Calculated properties

gaseous CF3COF, name: trifluoroacetyl fluoride | ωB97M-V//ωB97X-D3(BJ) | O(2p) character of the hole left by vertical ionisation: 68 % | F(2p) character of the hole left by vertical ionisation: 19 % | C(2p) character of the hole left by vertical ionisation: 6 % | C(2s) character of the hole left by vertical ionisation: 4 % | r_rms (ionized orbital, vertical ionization): 1.4 Å
4-atom Pd nucleus on a Ta(110) substrate, minimum-energy surface-parallel geometry | r2SCAN+rVV10 | smallest Pd-Pd separation within the cluster: 2.83 Å | shortest distance to a surface Ta atom: 2.57 Å | total Bader charge of the cluster: -2.85 e | cluster net spin magnetic moment from Hirshfeld analysis: 0.0 μB | adhesion energy relative to the free cluster frozen in its supported geometry (positive = bound): 18.93 eV
4H-CSi [P63mc], O_i-Cl_C associate, lowest-energy configuration for each charge state | hybrid DFT (HSE06) (remark: its two charges lie on unlike sites or axes; not checked against measurements) | thermodynamic transition level ε(+3/+1) relative to the valence band maximum at a hydrostatic volumetric strain of -1.5%: 0.573 eV | thermodynamic transition level ε(+3/+1) relative to the valence band maximum at a hydrostatic volumetric strain of +1.5%: 0.614 eV | Fermi level above EV at which the stable charge state changes between +3 and +1, for the lowest-energy defect orientation at -1% strain under uniaxial stress along [100]: 0.497 eV | Fermi level above EV at which the stable charge state changes between +3 and +1, for the lowest-energy defect orientation at +1% strain under uniaxial stress along [100]: 0.597 eV
baddeleyite (O2Zr), point defect As_Zr, defect charge of -1 | DFT (r2SCAN) | average net Bader charge of 2 oxygen atoms at a distance of 1.8 Å from the defect centre: -1.28 e | q_Bader(O) for one atom 1.9 Å from the defect center: -1.28 e | average net Bader charge of 3 oxygen atoms at a distance of 2.6 Å from the defect centre: -1.31 e | q_Bader(O) for one atom 2.7 Å from the defect center: -1.31 e | q_Bader(Zr) for one atom 3.1 Å from the defect center: 2.64 e | q_Bader(Zr) for one atom 3.4 Å from the defect center: 2.66 e